* Y$_{8}$Sb$_{3}$Te$_{4}$ (space group C2/m, #12), S$_\text{Te}$ (site 3 of 3), 1 in 8: PBEsol electronic density of states near the Fermi level (within about 0.4 eV) 0.456 states/eV per atom
* TaPt$_{9}$Ga$_{2}$ (space group P4/mmm, #123), Pb$_\text{Ga}$, 1 in 8: SG4 electronic density of states near the Fermi level (within about 0.4 eV) 0.399 states/eV per atom
* NbVP (space group P31m, #157), Mo$_\text{V}$, 1 in 9: HSEsol+SOC electronic density of states near the Fermi level (within about 0.4 eV) 0.337 states/eV per atom
* B2 ruthenium monosilicide: SCAN electronic density of states near the Fermi level (within about 0.4 eV) 0.125 states/eV per atom
* Ba$_{2}$PdAg$_{3}$Sb$_{4}$ (space group P-4m2, #115): r2SCAN (remark: doubtful) electronic density of states near the Fermi level (within about 0.4 eV) 0.382 states/eV per atom
* Ca$_{4}$Ag$_{3}$Ge (space group R-3m, #166): r2SCAN+SOC electronic density of states near the Fermi level (within about 0.4 eV) 0.415 states/eV per atom
* Re$_{3}$SnS$_{4}$Te$_{4}$ (space group R3m, #160): r2SCAN electronic density of states near the Fermi level (within about 0.4 eV) 0.396 states/eV per atom
* Zr$_{6}$B$_{3}$N$_{2}$ (space group C2/m, #12): PBEsol electronic density of states near the Fermi level (within about 0.4 eV) 0.453 states/eV per atom
* InAl$_{2}$C (space group P6$_{3}$/mmc, #194), Pb$_\text{In}$, 1 in 8: PBEsol electronic density of states near the Fermi level (within about 0.4 eV) 0.165 states/eV per atom
* WMo$_{2}$Al (space group P4$_{2}$/mmc, #131): HSE06 electronic density of states near the Fermi level (within about 0.4 eV) 0.354 states/eV per atom
* Ta$_{5}$Ti$_{3}$C$_{8}$ (space group R3m, #160), Nb$_\text{Ta}$ (site 3 of 5), 6.67% Nb: r2SCAN+SOC electronic density of states near the Fermi level (within about 0.4 eV) 0.278 states/eV per atom
* BaPt$_{3}$Ni$_{2}$ (space group P6/mmm, #191), Pt$_\text{Ni}^{0}$, 36-atom cell: PBEsol electronic density of states near the Fermi level (within about 0.4 eV) 1.001 states/eV per atom
* LaAuCu$_{4}$ (space group F-43m, #216), Au$_\text{Cu}^{0}$, 24-atom cell: mBEEF electronic density of states near the Fermi level (within about 0.4 eV) 0.444 states/eV per atom
* Sc$_{3}$Te$_{4}$ (space group Cmmm, #65): r2SCAN+SOC electronic density of states near the Fermi level (within about 0.4 eV) 0.408 states/eV per atom
* Ta$_{2}$W$_{2}$SSe$_{7}$ (space group Pm, #6), V$_\text{Se}^{0}$ (site 7 of 7), 24-atom cell: rVV10 electronic density of states near the Fermi level (within about 0.4 eV) 0.520 states/eV per atom
* CaCuSb (space group P6$_{3}$/mmc, #194), V$_\text{Cu}^{0}$, 24-atom cell: MVS electronic density of states near the Fermi level (within about 0.4 eV) 0.147 states/eV per atom
* LaTa6Sn6 (space group P6/mmm), neutral Sn vacancy (site 1 of 3), 26-atom cell: PBEsol electronic density of states near the Fermi level (within about 0.4 eV) 0.578 states/eV per atom
* Rh$_{2}$Ni$_{5}$Al$_{7}$ (space group P2/m, #10), V$_\text{Al}^{0}$ (site 1 of 4), 28-atom cell: HSE06 electronic density of states near the Fermi level (within about 0.4 eV) 0.344 states/eV per atom
* Sc$_{2}$Zr$_{2}$BiAs (space group I4mm, #107), Zr$_\text{Bi}^{0}$, 30-atom cell: PBEsol electronic density of states near the Fermi level (within about 0.4 eV) 0.858 states/eV per atom
* CaScSe$_{2}$ (space group P4/nmm, #129), C$_\text{i}^{0}$, 32-atom cell: r2SCAN+SOC electronic density of states near the Fermi level (within about 0.4 eV) 0.308 states/eV per atom
* AgTeF$_{6}$ (space group P-31c, #163), O$_\text{F}$, 1 in 24: r2SCAN electronic density of states near the Fermi level (within about 0.4 eV) 0.172 states/eV per atom
* MgHf4Zr5 (space group P4/mmm), neutral Hf vacancy (site 2 of 2), 40-atom cell: PBEsol electronic density of states near the Fermi level (within about 0.4 eV) 1.222 states/eV per atom
* elemental manganese (space group I-43m, #217), Ag$_\text{Mn}$ (site 4 of 4), 1 in 29: r2SCAN+rVV10 (remark: doubtful: the run may have ended in a false, metastable or unconverged electronic or spin state) electronic density of states near the Fermi level (within about 0.4 eV) 1.101 states/eV per atom, spin polarisation of the electronic states near the Fermi level -35.40 %, total spin moment per cell 99.21 Bohr magnetons, max. atomic spin moment m$_{s}$ 3.843 Bohr magnetons
* TiTa$_{3}$Mo$_{4}$ (space group P4/mmm, #123): r2SCAN+SOC electronic density of states near the Fermi level (within about 0.4 eV) 0.987 states/eV per atom
* Zr$_{6}$C$_{5}$ (space group C2/m, #12), Ge$_\text{C}$ (site 1 of 3), 1 in 15: HSE06 electronic density of states near the Fermi level (within about 0.4 eV) 0.221 states/eV per atom
* La$_{6}$GeTe$_{3}$S$_{2}$ (space group C2/m, #12), P$_\text{Te}$ (site 2 of 2), 1 in 9: PBEsol electronic density of states near the Fermi level (within about 0.4 eV) 0.464 states/eV per atom
* TaIr$_{5}$Al$_{4}$ (space group P4/mmm, #123), Nb$_\text{Ta}$, 1 in 4: MS-B86bl electronic density of states near the Fermi level (within about 0.4 eV) 0.203 states/eV per atom
* NbRh (space group P2/m, #10): rev-vdW-DF2 electronic density of states near the Fermi level (within about 0.4 eV) 0.960 states/eV per atom
* Ru2PtNiAl4 (space group P4mm): PBEsol electronic density of states near the Fermi level (within about 0.4 eV) 0.446 states/eV per atom
* Hf$_{3}$NbN$_{4}$ (space group R-3m, #166): mBEEF (remark: doubtful) electronic density of states near the Fermi level (within about 0.4 eV) 0.330 states/eV per atom
* ZnPbTi$_{4}$N$_{2}$ (space group P-6m2, #187), O$_\text{N}$, 25% O: r2SCAN+rVV10+SOC electronic density of states near the Fermi level (within about 0.4 eV) 0.596 states/eV per atom
* VMnGaC (space group P-3m1, #164), v$_\text{Mn}^{0}$, 32-atom cell: r2SCAN electronic density of states near the Fermi level (within about 0.4 eV) 0.407 states/eV per atom, spin polarisation of the electronic states near the Fermi level -16.36 %, total spin moment per cell 15.74 Bohr magnetons, max. atomic spin moment m$_{s}$ 2.541 Bohr magnetons